We ran DFT (r2SCAN) on tetragonal CuAu₅Bi (P4/mmm, tetragonal) and found that its average interband contribution to Im(ε) in the 800–2500 nm range is 44.